First-principles data

Task: estimate the r2SCAN+rVV10 result for a 4-atom Sb cluster on TiN(111), with a full layer of F in the places of the next N (lowest form found, unreacted with the surface) (remark: this method missed its lab check; an idealized termination).
Answer: E<sub>bind</sub> per atom, free-atom reference (positive = stable) 2.38 eV and energy required to break up into separate 2- and 2-atom clusters on the surface 3.32 eV